DFT results

Compound & Space group & System & Theory & Result \\
\hline
Na2WO4 & Fd-3m & -4.5% uniaxial strain along [111] & LDA & hole mass (harmonic mean over directions) 3.863 m_e \\
zinc-blende aluminum arsenide & - & +1.5% uniaxial strain parallel to [111] & PBE & hole mass (harmonic mean over directions) 0.221 m_e; energy relative to the unstrained cell 1.979 meV/atom; uniaxial stress, positive in tension 1.811 GPa \\